Computed values

formula	system	functional	remark	result
bare W(110) slab	reaction Hf(OiPr)4 → Hf(OiPr)3* + OiPr* (Hf(OiPr)4 = tetraisopropoxohafnium) at a full inhibitor layer of aniline (bound by aniline → C6H6N* + ½ H2; 2.7 per nm²), less one molecule per cell,, 1.48 nm² slab cell, gas phase at 10 Pa	transition-state theory on rev-vdW-DF2//r2SCAN+rVV10	not checked against measurements; a lower path may exist; an unconfirmed saddle; the product can fall back, so it assumes a further step that takes 1 s; with estimated vibrations	log10 of the net rate per site in s⁻¹, ignoring competing reactions (150 °C) -7.2; log10 of the net rate per site in s⁻¹, ignoring competing reactions (250 °C) -9.4; log10 of the net rate per site in s⁻¹, ignoring competing reactions (350 °C) -10.9
bare Ru(0001) slab	reaction Ru(tmm)(CO)3 → Ru(tmm)(CO)2* + CO* (Ru(tmm)(CO)3 = tricarbonyl(trimethylenemethane)ruthenium) at a full inhibitor layer of imidazole (bound by imidazole → C3H3N2* + ½ H2; 4.4 per nm²), less one molecule per cell,, A = 1.57 nm² per cell	r2SCAN+rVV10	not checked against measurements; the inhibitors move aside, over an unknown barrier; the top may be a constrained point on the way into the layer	transition-state energy (relative to the separated reactants) 0.49 eV; shift of the transition-state energy by the inhibitor (inhibited less uninhibited surface, each at its best site) 4.43 eV
a-HfO2 (6.7 OH/nm²)	reaction [C4H9S]* + LaCp3 → C5H5* + [C4H9S]La(C5H5)2* (LaCp3 = tris(cyclopentadienyl)lanthanum) at a full inhibitor layer of butanethiol (bound by BuSH + OH* → C4H9S* + H2O; 3.3 per nm²), A = 1.19 nm² per cell	rev-vdW-DF2//r2SCAN+rVV10	not checked against measurements; one patch of a glass that a learned potential made	reaction energy (from the separated reactants to the separated products) 1.74 eV
clean TiN(100) surface	reaction MoCl5 → MoCl4* + Cl* at a full inhibitor layer of pentanenitrile (bound by BuCN → C5H8N* + ½ H2; 2.8 per nm²), less one molecule per cell,, A = 1.78 nm² per cell	r2SCAN+rVV10	not checked against measurements; an unconfirmed saddle; its electronic state is in doubt	transition-state energy (relative to the separated reactants) -5.17 eV; activation barrier (from the adsorbed state) 0.45 eV; shift of the transition-state energy by the inhibitor (inhibited less uninhibited surface, each at its best site) 0.46 eV
model Ru native oxide: disordered RuO2 overlayer on Ru(0001), 3.8 OH per nm²	reaction C3H9OSi* + H2O → C3H10OSi + OH* at a full inhibitor layer of (dimethylamino)trimethylsilane (bound by SiMe3(NMe2) + H* → SiC3H9* + C2H7N; 2.5 per nm²), 1.57 nm² slab cell, gas phase at 10 Pa	transition-state theory on r2SCAN+rVV10	this method missed its lab check on layers' densities and losses; a higher saddle may lie on the way; one patch of a glass that a learned potential made	Arrhenius activation energy of the reaction from the adsorbed state (250 °C) 1.14 eV; log10 of the prefactor of the reaction from the adsorbed state in s⁻¹ (250 °C) 12.9; log10 of the rate constant of the reaction from the adsorbed state in s⁻¹ (250 °C) 1.9; log10 of the reaction probability per collision (250 °C) -6.9
methylated amorphous SiO2 (a model of SiOCH), with 2.8 Si-CH3 and 1.4 OH per nm²	H2 adsorbed on a full inhibitor layer of butanoic acid (bound by nPrCOOH + OH* → C4H7O2* + H2O; 0.7 per nm²), 1.45 nm² cell	r2SCAN+rVV10	one patch of a glass that a learned potential made; the slab may have a lower form	shortest distance from the molecule's H to the surface's O 2.59 Å; net Bader charge of the adsorbed molecule 0.00 e
wurtzite-type CoO(0001) surface with a bridging OH coverage of 5.7 nm⁻² (model of the native oxide of Co)	reaction C4H9S* → C4H8 + SH* at a full inhibitor layer of butanethiol (bound by BuSH + OH* → C4H9S* + H2O; 5.7 per nm²), A = 1.40 nm² per cell	r2SCAN+rVV10	a structure isn't fully relaxed	Bader charge of the reacting S atom at the transition state -0.81 e; Bader charge of the reacting H atom at the transition state 0.14 e
amorphous TiO2 with 4.1 OH per nm², carrying the product of O-H* + Ru(cymene)(chd) → O-Ru(cymene)(chd·H)*	reaction Ru(cymene)(chd·H)* + H2 → RuH(cymene)* + chd·H2, 1.46 nm² cell, gas at 10 Pa	transition-state theory on HSE06-D3(BJ)//r2SCAN+rVV10	not checked against measurements; a lower path may exist; an approximate top, which may be no true saddle; one patch of a glass that a learned potential made	Arrhenius activation energy of the reaction from the adsorbed state (250 °C) 0.96 eV; log10 of the rate constant of the reaction from the adsorbed state in s⁻¹ (250 °C) 1.3; log10 of the reverse rate constant in s⁻¹ (250 °C) 5.8; log10 of the reaction probability per collision (250 °C) -11.6
bare Cu(111) slab	reaction [C2H3O2]* + Ru(PhEt)(Et-chd) → [C2H3O2]Ru(PhEt)* + Et-chd (Ru(PhEt)(Et-chd) = (1-ethyl-1,4-cyclohexadiene)(ethylbenzene)ruthenium) at a full inhibitor layer of acetic acid (bound by AcOH → C2H3O2* + ½ H2; 6.7 per nm²), A = 1.48 nm² per cell	optB88-vdW//r2SCAN+rVV10	not checked against measurements	reaction energy (from the separated reactants to the separated products) 1.34 eV
bare cubic TaN(100), distorted	MoO2Cl2 adsorbed on a full inhibitor layer of (dimethylamino)trimethylsilane (bound by SiMe3(NMe2) → SiC5H14N* + ½ H2; 1.9 per nm²), A = 1.54 nm² per cell	rev-vdW-DF2//r2SCAN+rVV10	not checked against measurements; its electronic state is in doubt; the ideal slab's distortion is peculiar to this cell	molecular adsorption energy (negative if bound) -5.10 eV
hydroxylated monoclinic ZrO2(-111), with 4.5 bridging OH per nm², carrying the product of O-H* + Mo(NtBu)2(NMe2)2 → O-Mo(NtBu)2(NMe2)* + HNMe2	H2 adsorbed, A = 1.33 nm² per cell	rev-vdW-DF2//r2SCAN+rVV10	not checked against measurements	molecular adsorption energy (negative if bound) -0.09 eV
bare Pt(111) slab	reaction C4H7O* → C3H7* + CO* at a full inhibitor layer of butanal (bound by butanal → C4H7O* + ½ H2; 5.4 per nm²), A = 1.67 nm² per cell	transition-state theory on r2SCAN+rVV10	this method missed its lab check on layers' densities and losses; other bonds change too; the loss may only thin the layer; the product can fall back, so it assumes a further step that takes 1 s; the products may lie far above their lowest places; the reference surface relaxed to a lower form; with estimated vibrations	log10 of the net rate per site in s⁻¹, ignoring competing reactions (150 °C) -5.8; log10 of the net rate per site in s⁻¹, ignoring competing reactions (250 °C) -2.1; log10 of the net rate per site in s⁻¹, ignoring competing reactions (350 °C) 0.3; log10 of the net rate per site in s⁻¹, ignoring competing reactions (450 °C) 1.2
2×1 reconstruction of Si(100) with one NH2 and one H coadsorbed on each dimer and NH2 at the same end of every dimer in a row	reaction Si-H* + MoCl5 → Si-Cl* + MoHCl4, 1.18 nm² slab cell, gas phase at 10 Pa	transition-state theory on optB88-vdW//r2SCAN+rVV10	r2SCAN+rVV10 missed its lab check on sticking probabilities; includes a rearrangement of the surface; the adsorbed molecule has a nearly broken bond; with estimated vibrations	log10 of the rate constant of the reaction from the adsorbed state in s⁻¹ (250 °C) 2.2
bare Co(0001) slab	reaction MoCl5 → MoCl5* (between the inhibitors) at a full inhibitor layer of butanal (bound by butanal → C4H7O* + ½ H2; 6.1 per nm²), less one molecule per cell,, A = 1.47 nm² per cell	rev-vdW-DF2//r2SCAN+rVV10	not checked against measurements; the inhibitors move aside, over an unknown barrier; the reference layer relaxed to a lower form; the top may be a constrained point on the way into the layer	transition-state energy (relative to the separated reactants) -0.50 eV
(0001) facet of wurtzite-type ZnO bearing 5.6 bridging hydroxyl (OH) groups per square nanometer	reaction C3H9OSi* + H* → C3H10OSi at a full inhibitor layer of (dimethylamino)trimethylsilane (bound by SiMe3(NMe2) + H* → SiC3H9* + C2H7N; 2.8 per nm²), A = 1.44 nm² per cell	r2SCAN+rVV10	this method missed its lab check on layers' densities and losses; the polar slab has an unscreened field	reaction energy (to the adsorbed products) 1.19 eV; reaction energy (to the separated products) 2.76 eV; desorption energy of the gaseous product 1.57 eV
bare Mo(110) slab	reaction Hf(MeCp)2Me2 → Hf(MeCp)Me2* + MeCp* (Hf(MeCp)2Me2 = dimethylbis(methylcyclopentadienyl)hafnium), A = 1.12 nm² per cell	rev-vdW-DF2//r2SCAN+rVV10	r2SCAN+rVV10 missed its lab check on barriers; a higher saddle may lie on the way; crowded by its periodic images; the adsorbed molecule has a nearly broken bond; the saddle covers only part of the step; the saddle may be that of another motion	activation barrier (from the adsorbed state) 0.06 eV